β-Si3N4(0001) with 6.0 Si-H and 6.0 NH per nm², O atom (in HO2; bonded to O, and to Si of the surface) of reacted O2 (turned into HO2 (with H from the slab, on Si)), coverage 0.67 per nm² by r2SCAN+rVV10 (remark: other products may be lower) -> bond length O-O 1.46 Å, bond length O-Si (to the surface) 1.67 Å, height above the adsorbate-free surface's top heavy atom 1.2 Å
pristine Si0.5Ge0.5(100) with buckled dimers in a p(2×2) arrangement, O atom (bonded to O, and to Si of the surface) of intact adsorbed O3, at a coverage of 0.82/nm² by r2SCAN+rVV10 (remark: one random arrangement of the alloy; at best metastable, as a reacted form is lower) -> bond length O-O 1.53 Å, bond length O-Si (to the surface) 1.69 Å, height above the adsorbate-free surface's top heavy atom 1.1 Å